r²SCAN run on (Mg, Si)-codoped w-GaN with Mg on 8.33% and Si on 8.33% of cation sites, (0001) film, -2% epitaxial strain, one Ga40Mg4Si4N48 SQS supercell (remark: not checked against measurements) finished: static permittivity perpendicular to c (at fixed strain) = 9.10, static permittivity along c (at fixed strain) = 10.47
HSE06 on r²SCAN geometries run on aluminum oxide (R-3c), slip by 1/3[01-1-1] on the (01-12) plane, interlayer distance across the slip plane: 1.35 Å (remark: not checked against measurements) finished: unstable stacking fault energy (relaxed only along the normal) = 4385 mJ/m²
ωB97M-V/SMD//B3LYP-D4 with no outer waters run on aqueous conversion of [Ca(NH2OH)(H2O)7]²⁺ (square antiprismatic, singlet, ligand bound by 1 O on N, protonated at amine N) to [Ca(NH2OH)(H2O)6]²⁺ (capped trigonal prismatic, singlet, ligand bound by 1 O on N, protonated at amine N), balanced by liquid water; ligand, in any protonation state: hydroxylamine (remark: not checked against measurements) finished: standard Gibbs energy change at 25 °C = -3.7 kJ/mol
HSE06 ΔSCF on r²SCAN+rVV10 geometries run on clean monoclinic HfO2(-111) slab, C atom (bonded to 3 H and Ga, and to Hf of the surface) of intact adsorbed GaMe3, areal coverage of 0.76 per square nanometer (remark: not checked against measurements) finished: core-level C 1s binding-energy shift (relative to C bonded to 3 H and Ga in gaseous GaMe3) = -0.93 eV